compound; case; functional; remark; log10 of the ratio of the uptake rate on W(110) to that on SiO2 at 150 °C
bare W(110) versus amorphous SiO2 with 4.1 OH per nm²; "initial uptake of dichlorobis(cyclopentadienyl)hafnium after the inhibitor bis(dimethylamino)dimethylsilane (100 Pa; a layer with a one-molecule gap in each cell wherever it stays), precursor at 10 Pa"; transition-state theory on rev-vdW-DF2//r²SCAN+rVV10 (no better than guessing on published processes); "this method missed its lab check on sticking probabilities; first steps on ideal surfaces, not a film's selectivity; one patch of a glass that a learned potential made; the reference surface relaxed to a lower form; the slab has a lower form; this approach missed its lab check on selectivity; uptake on SiO2 may be too high; uptake on W(110) may be too high"; 12.2